r²SCAN with HSE06 band edges predicts that a dinickel silicide contact on silicon(111), with interfacial Ba (remark: this method failed its lab check) has an n-type barrier height of 0.08 eV and a p-type barrier height of 1.04 eV. hybrid DFT (HSE06) gives Ga-for-Ge substitution at the Al/Ge interface, Al(001) on Ge(001) (1.55×10¹⁴ per cm²) (remark: the reference site may not be converged; an idealized interface; the same calculation in r2SCAN failed its lab check) a solute segregation energy ΔE_seg referenced to a bulk-like site in Ge of -0.65 eV.